When a neutral vacancy on the Zn sublattice (V_Zn) (next to 1 Se and 3 Te) in Zn5SSe2Te2 (Cm) (supercell size: 30 atoms, reference: pure elements) is calculated with HSE06 (remark: doubtful: it includes the strain energy of another functional's geometry), the energy of formation is 3.28 eV.
We ran SevenNet-l3i5 (machine-learned potential) on a neutral vacancy on the Sc sublattice (V_Sc) (next to 4 S and 2 Se) in ordered ScSe0.25S0.75 (Pm-3m) (supercell size: 32 atoms, reference: pure elements) and found that its energy of formation is 0.31 eV.
When a neutral Ag-on-Au antisite (Ag_Au) in Au2Ag7InSn2 (Amm2) (supercell size: 36 atoms, reference: pure elements) is calculated with vdW-DF (remark: doubtful: it includes the strain energy of another functional's geometry), the energy of formation is 0.14 eV.
We ran LDA on a neutral Al interstitial in ScAl4N5 (I-4m2) (50-atom cell, from the pure elements) (remark: doubtful: it includes the strain energy of another functional's geometry) and found that its energy of formation is 4.73 eV.
We ran r²SCAN on a neutral vacancy on the Fe sublattice (V_Fe) in FeCo3 (R-3m) (supercell of 36 atoms, under iron-rich conditions) and found that its energy of formation is 1.43 eV.
We ran mBEEF on a neutral vacancy on the W sublattice (V_W) in HfW2Fe9 (R-3m) (supercell size: 36 atoms, reference: pure elements) (remark: doubtful: it includes the strain energy of another functional's geometry) and found that its energy of formation is 2.66 eV.
When a neutral vacancy on the vanadium sublattice (v_V) in VZn3Ga3 (R-3m) (supercell size: 28 atoms, reference: pure elements) is calculated with PBEsol, the energy of formation is 2.41 eV.
When a neutral Ga-on-Au antisite (Ga_Au) in ZrAuGaSn (Pmmm) (supercell size: 32 atoms, reference: pure elements) is calculated with HSE06 (remark: doubtful: it includes the strain energy of another functional's geometry), the energy of formation is 0.29 eV.
We ran r²SCAN on a neutral vacancy on the Nb sublattice (V_Nb) (site 2 of 4) in Nb15In (Pm-3m) (supercell of 32 atoms, under niobium-rich conditions) and found that its energy of formation is 2.58 eV.
When a neutral Ta-on-vanadium antisite (Ta_V) in Ta2VRu5 (Pbam) (supercell size: 32 atoms, reference: pure elements) is calculated with HSE06 (remark: doubtful: it includes the strain energy of another functional's geometry), the energy of formation is -0.20 eV.
We ran HSE06 on a neutral Hf vacancy (next to 2 Ga, 2 Hf and 10 Zn) in Hf2Zn3Ga (Pmm2) (36-atom cell, from the pure elements) (remark: doubtful: it includes the strain energy of another functional's geometry) and found that its energy of formation is 2.63 eV.
When a neutral Te vacancy (site 4 of 5) in Ge2Sb4S3Te5 (Cm) (42-atom cell, from the pure elements) is calculated with rev-vdW-DF2 (remark: doubtful: it includes the strain energy of another functional's geometry), the energy of formation is 1.37 eV.